{"formula": "niobium diffusion along the CSL heterointerface of Mo(110) and Ti-terminated TiN(111)", "case": "14:13 coincidence cell, rotation angle 0.8°, TiN strained by 0.2% and -2.7%", "xc": "DFT (r2SCAN)", "remark": "this method missed its lab check; an idealized interface", "Nb–V pair migration energy along [-111] (Mo sites) [eV]": 1.44, "Nb–V pair migration energy along [1-12] (Mo sites) [eV]": 1.44}